lithium cuprate [No. 71] by r2SCAN+U => bulk modulus 100 GPa
Cs2H3O8PSe [No. 14] by r2SCAN => bulk modulus 21 GPa
vanadyl molybdate [No. 85] by r2SCAN+U => bulk modulus 27 GPa
Co4In3Pd2Sc3 [No. 164] by r2SCAN => bulk modulus 115 GPa
MgPdTe [F-43m] by r2SCAN+rVV10 => bulk modulus 87 GPa
MnIrGa2 [I4/mmm] by PBEsol => bulk modulus 176 GPa
Cu18O15Zn2 [No. 88] by r2SCAN+rVV10 => bulk modulus 141 GPa
AsCuFeO5 [No. 15] by r2SCAN => bulk modulus 124 GPa
Al5N3O3 [No. 25] by r2SCAN => bulk modulus 134 GPa
O3RhY [No. 62] by r2SCAN+rVV10 => bulk modulus 211 GPa
N8Sc3Ti5 [No. 166] by r2SCAN => bulk modulus 264 GPa
Ba3O8PV [No. 160] by r2SCAN+U => bulk modulus 80 GPa
NiPd6Hg5 [P4/mmm] by r2SCAN => bulk modulus 134 GPa
copper metaborate [No. 136] by r2SCAN+U => bulk modulus 213 GPa
BaMn2PSb [No. 107] by r2SCAN => bulk modulus 47 GPa
Li5Fe4Co2As6 [P2] by r2SCAN => bulk modulus 43 GPa